Within r2SCAN with spin–orbit coupling + Boltzmann transport with a constant mean free path, L11 PtCu (R-3m) (r2SCAN structure) (remark: not checked against measurements) is found to have a transverse orbital magnetoresistance Δρ/ρ at Bλ = 100 T nm (averaged over three axes) of 0.52 %, a transverse orbital magnetoresistance Δρ/ρ at Bλ = 1000 T nm (averaged over three axes) of 19 %, a longitudinal orbital MR (three-axis average, field × mean free path = 100 T nm) of 0.085 % and a longitudinal orbital MR (three-axis average, field × mean free path = 1000 T nm) of 3.2 %.
pararammelsbergite (NiAs2) (relaxed using the r2SCAN functional, a the shortest axis and c the longest) was studied in r2SCAN + Boltzmann transport with a constant mean free path (remark: not checked against measurements), where its transverse orbital magnetoresistance Δρ/ρ at Bλ = 100 T nm (averaged over three axes) equals 3.6 %, its transverse orbital magnetoresistance Δρ/ρ at Bλ = 1000 T nm (averaged over three axes) equals 110 %, its longitudinal orbital MR (three-axis average, field × mean free path = 100 T nm) equals 1.1 % and its longitudinal orbital MR (three-axis average, field × mean free path = 1000 T nm) equals 14 %.
Within HSE06 + Boltzmann transport with a constant mean free path, Be2Nb3 (P4/mbm, #127) (r2SCAN-optimized geometry) (remark: not checked against measurements) is found to have a transverse orbital magnetoresistance Δρ/ρ at Bλ = 100 T nm (averaged over three axes) of 1.7 %, a transverse orbital magnetoresistance Δρ/ρ at Bλ = 1000 T nm (averaged over three axes) of 39 %, a longitudinal orbital MR (three-axis average, field × mean free path = 100 T nm) of 0.45 % and a longitudinal orbital MR (three-axis average, field × mean free path = 1000 T nm) of 8.0 %.
RuLaSi (P4/nmm, #129) (r2SCAN-optimized geometry) was studied in HSE06 + Boltzmann transport with a constant mean free path (remark: not checked against measurements), where its transverse orbital magnetoresistance Δρ/ρ at Bλ = 100 T nm (averaged over three axes) equals 0.62 %, its transverse orbital magnetoresistance Δρ/ρ at Bλ = 1000 T nm (averaged over three axes) equals 25 %, its longitudinal orbital MR (three-axis average, field × mean free path = 100 T nm) equals 0.41 % and its longitudinal orbital MR (three-axis average, field × mean free path = 1000 T nm) equals 13 %.
Within PBEsol + Boltzmann transport with a constant mean free path, SrBi3 (Pm-3m) (r2SCAN structure) (remark: not checked against measurements; without dispersion, so weakly bound layers or chains may lie too far apart) is found to have a transverse orbital magnetoresistance Δρ/ρ at Bλ = 100 T nm (averaged over three axes) of 1.6 %, a transverse orbital magnetoresistance Δρ/ρ at Bλ = 1000 T nm (averaged over three axes) of 40 %, a longitudinal orbital MR (three-axis average, field × mean free path = 100 T nm) of 0.66 % and a longitudinal orbital MR (three-axis average, field × mean free path = 1000 T nm) of 11 %.
C15 Ir2Y (r2SCAN-optimized geometry) was studied in r2SCAN + Boltzmann transport with a constant mean free path (remark: not checked against measurements), where its transverse orbital magnetoresistance Δρ/ρ at Bλ = 100 T nm (averaged over three axes) equals 4.7 %, its transverse orbital magnetoresistance Δρ/ρ at Bλ = 1000 T nm (averaged over three axes) equals 92 %, its longitudinal orbital MR (three-axis average, field × mean free path = 100 T nm) equals 1.3 % and its longitudinal orbital MR (three-axis average, field × mean free path = 1000 T nm) equals 18 %.
CsCl-type AlRu (r2SCAN-optimized geometry) was studied in r2SCAN + Boltzmann transport with a constant mean free path (remark: not checked against measurements), where its transverse orbital magnetoresistance Δρ/ρ at Bλ = 100 T nm (averaged over three axes) equals 0.44 %, its transverse orbital magnetoresistance Δρ/ρ at Bλ = 1000 T nm (averaged over three axes) equals 14 %, its longitudinal orbital MR (three-axis average, field × mean free path = 100 T nm) equals 0.11 % and its longitudinal orbital MR (three-axis average, field × mean free path = 1000 T nm) equals 2.3 %.
InZr2N (P63/mmc, #194) (r2SCAN-optimized geometry) was studied in PBEsol + Boltzmann transport with a constant mean free path (remark: not checked against measurements), where its transverse orbital magnetoresistance Δρ/ρ at Bλ = 100 T nm (averaged over three axes) equals 1.9 %, its transverse orbital magnetoresistance Δρ/ρ at Bλ = 1000 T nm (averaged over three axes) equals 47 %, its longitudinal orbital MR (three-axis average, field × mean free path = 100 T nm) equals 0.66 % and its longitudinal orbital MR (three-axis average, field × mean free path = 1000 T nm) equals 12 %.